DFT results

According to rev-vdW-DF2, the elementary step Al(CH$_{3}$)I* → AlI* + CH$_{3}$* on the Al-terminated D0₂₃-ZrAl$_{3}$(110) slab (remark: this method puts whole depositions too far uphill) has a ΔE$_{r}$ (each adsorbed species calculated separately) of 0.37 eV.